CoMoAs2 (P63/mmc)
functional: PBEsol
bulk modulus B: 194 GPa

Hg5ZnSTe5 (P3m1)
functional: PET-OMat-S+D3(BJ) (machine-learned potential)
bulk modulus B: 42 GPa

HfZr5N6 (P-62m), with the lattice vectors of HfZr5O6
functional: r2SCAN
bulk modulus B: 232 GPa

Ni5Au2Sb (I4/mmm), with the lattice vectors of Ni5Mn2Sb
functional: MACE-MPA-0 (machine-learned potential)
bulk modulus B: 278 GPa

cubic Sc3In
functional: vdW-DF2
bulk modulus B: 58 GPa

ordered Ba0.75Sr0.25Mg (P4/mmm)
functional: SevenNet-l3i5 (machine-learned potential)
bulk modulus B: 16 GPa

V3Ag2 (I4/mmm)
functional: PBEsol
bulk modulus B: 155 GPa

Cd3Hg2Se4Te (Imm2)
functional: PBEsol
bulk modulus B: 49 GPa

MgCuInTe3 (Cm)
functional: PET-OMat-S+D3(BJ) (machine-learned potential)
bulk modulus B: 45 GPa

La2BiTe (Cmme)
functional: PET-MAD-S 1.6 (machine-learned potential)
bulk modulus B: 48 GPa

Cd2ScBiO6 (R3)
functional: SevenNet-0 (machine-learned potential)
bulk modulus B: 132 GPa

Sn4Si3 (R3m)
functional: PET-OMat-S (machine-learned potential)
bulk modulus B: 48 GPa